r2SCAN meta-GGA gives a Zn atom (bonded to 5 O at 1.99 to 2.35 Å) in InGaZnO4 quenched into the amorphous state at 270 K ps⁻¹ (quenched, defect-free, sample ID 5) (remark: such values missed their lab check; a learned potential made the glass) a quadrupole coupling C_Q of ⁶⁷Zn of 22.7 MHz and a field-gradient asymmetry η of 0.58.

r2SCAN meta-GGA gives a Zn atom (bonded to 5 O; to 4 O without the defect; 3.38 Å from the defect) at an O vacancy (charge +2; the missing O was bonded to 1 In and 3 Zn; nearest metals Zn at 2.0 Å, Zn at 2.3 Å, In at 2.6 Å, Zn at 2.7 Å and Zn at 3.3 Å) in amorphous indium zinc oxide with an atomic In:Zn ratio of 1:3 (remark: such values missed their lab check; a learned potential made the glass) a quadrupole coupling C_Q of ⁶⁷Zn of 18.8 MHz and a field-gradient asymmetry η of 0.24.

r2SCAN meta-GGA predicts that a Zn atom (bonded to 4 O at 1.98 to 2.05 Å) in amorphous In-Ga-Zn oxide (In:Ga:Zn = 1:1:4) (defect-free, quenched sample 3) (remark: such values missed their lab check; a learned potential made the glass) has a quadrupole coupling C_Q of ⁶⁷Zn of 13.0 MHz and a field-gradient asymmetry η of 0.81.